DFT results

Hf$_2$NiAs$_2$ (P6$_3$/mmc, hexagonal); r²SCAN; mean atomic volume 17.0 A^3/atom
RbMnScSe$_3$ (Cmcm, orthorhombic); r²SCAN; average spin moment per Mn atom including induced moments 4.85 μB
Ba$_2$SbSe$_3$ (Immm, orthorhombic); r²SCAN+rVV10; ε$_2$^inter(3 eV) 4.9; ε$_2$^inter(5 eV) 4.9
MgIn2GeN4 (I-42m); r²SCAN; electron occupation of the 5s subshell per indium atom 0.8; occupied In 5s band center relative to the valence band maximum -5.84 eV; electron occupation of the 5p subshell per indium atom 1.0; occupied In 5p band center relative to the valence band maximum -2.84 eV; electron occupation of the 4s subshell per germanium atom 1.0; occupied Ge 4s band center relative to the valence band maximum -9.86 eV
K$_5$SnSb$_3$ (P2$_1$/c, monoclinic); r²SCAN+rVV10; theoretical min. direct gap (incl. SOC) 0.83 eV
Na$_2$CrZrSe$_4$ (P2/m, monoclinic); r²SCAN; net magnetic moment μ 0.50 μB per atom
TaI$_5$Cl$_6$ (P$\bar{1}$, triclinic); r²SCAN+rVV10; theoretical E$_g$^dir 1.48 eV; theoretical E$_g$^SOC 1.25 eV
Fr2PtP2 (Cmcm); r²SCAN+rVV10; energy separation ΔE to the next valence band 0.52 eV
Ba2CuZn3Ge4 (P-4m2); r²SCAN; magnitude of the Cu quadrupole coupling constant 2.30 MHz; highest Cu NQR frequency 1.15 MHz
C$_2$H$_3$Cd$_2$N$_3$O$_5$S (C2/c, monoclinic); r²SCAN+rVV10; electron occupation of the 4d subshell per cadmium atom 10; occupied Cd 4d band center relative to the valence band maximum -5.92 eV; electron occupation of the 2p subshell per carbon atom 2.5; occupied C 2p band center relative to the valence band maximum -4.81 eV; electron occupation of the 2p subshell per oxygen atom 5.0; occupied O 2p band center relative to the valence band maximum -2.99 eV
RbTiSn₂Cl₈ (P1̄); r²SCAN+U+rVV10; electron density-of-states effective mass 10 m0; conduction band effective density of states N$_c$ at 300 K 8.1e+20 cm⁻³; E(next same-spin CB) − E(lowest CB) 0.02 eV; ΔE from CBM to opposite-spin CBM 0.45 eV; hole effective mass m$_h$* 3.5 m0; hole DOS effective mass 3.4 m0
TcH$_3$C$_2$O$_2$Cl$_2$ (P$\bar{1}$, triclinic); r²SCAN+rVV10; 24 component of the elastic stiffness tensor in Voigt notation 2.6 GPa; 25 component of the elastic stiffness tensor in Voigt notation 1.4 GPa; 26 component of the elastic stiffness tensor in Voigt notation 0.9 GPa; 34 component of the elastic stiffness tensor in Voigt notation 4.6 GPa; 35 component of the elastic stiffness tensor in Voigt notation 2.4 GPa; 36 component of the elastic stiffness tensor in Voigt notation 2.2 GPa
La$_6$Co$_2$Zn (Immm, orthorhombic); r²SCAN; theoretical band gap E$_g$ 0.00 eV
Li2UGeSe4 (P2/m); r²SCAN; hole mass along the b-axis 0.54 m0; effective mass of holes in the a direction 46 m0
Co4AuSe8 (F-43m); r²SCAN; real permittivity ε′ at 633 nm 5.0; imaginary part of the relative permittivity at 633 nm 13
lawsonite (CaAl$_2$Si$_2$O$_7$(OH)$_2$·H$_2$O) (Pnma, orthorhombic); r²SCAN+SOC; r²SCAN energy gap with spin-orbit interaction 6.00 eV